Computed values

amorphous InGaZnO<sub>4</sub> generated with a cooling rate of 3 K/ps, O atom (bonded to 1 In, 1 Ga and 1 Zn; 2.89 Å from the defect) at interstitial H (charge +1; as a hydroxyl; nearest metals Zn at 2.4 Å, Zn at 2.4 Å, In at 2.5 Å, Ga at 2.6 Å and Ga at 2.9 Å) by HSE06 on r2SCAN geometries (remark: such values missed their lab check; a learned potential made the glass; includes a lasting rearrangement of the glass) => quadrupole coupling C_Q of ¹⁷O 3.56 MHz